Computed values

[DFT (r2SCAN)] ScAg6Zn5 in Cmmm: Bader partial charge averaged over Sc sites = 1.57 e, Bader partial charge averaged over Ag sites = -0.43 e, Bader partial charge averaged over Zn sites = 0.20 e
[DFT (r2SCAN)] BaCl2F8 in I-4: Bader partial charge averaged over Ba sites = 1.79 e, Bader partial charge averaged over Cl sites = 1.25 e, Bader partial charge averaged over F sites = -0.54 e
[DFT (r2SCAN)] Mg2InSbN4 in Pmn2_1: Bader partial charge averaged over Mg sites = 1.70 e, Bader partial charge averaged over In sites = 1.55 e, Bader partial charge averaged over Sb sites = 2.32 e, Bader partial charge averaged over N sites = -1.82 e
[r2SCAN+rVV10] PuH2Cl in R-3m: Bader partial charge averaged over Pu sites = 1.84 e, Bader partial charge averaged over H sites = -0.58 e, Bader partial charge averaged over Cl sites = -0.68 e
[DFT (r2SCAN)] ScPt2Ga in P6_3/mmc: Bader partial charge averaged over Sc sites = 1.73 e, Bader partial charge averaged over Pt sites = -1.18 e, Bader partial charge averaged over Ga sites = 0.64 e
[DFT (r2SCAN)] Ca2Ni3Ga5 in Ibam: Bader partial charge averaged over Ca sites = 1.36 e, Bader partial charge averaged over Ni sites = -0.60 e, Bader partial charge averaged over Ga sites = -0.18 e
[DFT (r2SCAN)] Rb2NaPdF6 in I4/mmm: Bader partial charge averaged over Rb sites = 0.91 e, Bader partial charge averaged over Na sites = 0.90 e, Bader partial charge averaged over Pd sites = 1.59 e, Bader partial charge averaged over F sites = -0.72 e
[DFT (r2SCAN)] ordered HfPdAuIn0.5Al0.5 in P-4m2: Bader partial charge averaged over Hf sites = 1.78 e, Bader partial charge averaged over Pd sites = -1.17 e, Bader partial charge averaged over Au sites = -1.51 e, Bader partial charge averaged over In sites = 0.36 e, Bader partial charge averaged over Al sites = 1.44 e